- oxygen vacancy (V_O) in the vicinity of the Al2O3/GaN(0001) interface, interface 1, GaN (0001) (Ga face)/amorphous Al2O3, d = 3.6 Å into the Al2O3, site bonded to 3 Al atoms, Fermi level at the VBM of GaN, against O2 molecules: HISS (remark: one site in one model; not checked against measurements) formation energy for a defect charge of +1 3.50 eV, formation energy for a defect charge of 0 6.69 eV